First-principles data

PBEsol with a finer k-mesh on r2SCAN+rVV10 geometries predicts that a shorted capacitor of polar (Pca21) ZrO2 (001) between Ti-ended TiN(111) electrodes (10 cation planes thick, rock-salt TiN strained to fit the film, abrupt single-domain model, polarization counted from cubic fluorite) (remark: the same calculation in HSE06 missed its lab check; a band edge is near the Fermi level in r2SCAN+rVV10, so carriers may spill into the film; electrons in the film probably pin an interface's barrier) has an electron barrier (interface that the polarization points away from) of 0.77 eV, an electron barrier (interface that the polarization points toward) of 0.21 eV, a hole barrier (interface that the polarization points away from) of 3.10 eV and a hole barrier (interface that the polarization points toward) of 3.65 eV.